CoNiGa2 in P4/mmm, no. 123 by the RPA on formation and cohesion (on r2SCAN's orbitals) → atomisation energy per atom within the random phase approximation (RPA) 3.78 eV/atom